Computed values

With r²SCAN, we obtain for a Si interstitial defect (Si_i) in IGZO in No. 160 (remark: this charge state isn't settled) a QTAIM charge of the Si atom with the defect in the +2 charge state of 2.81 e.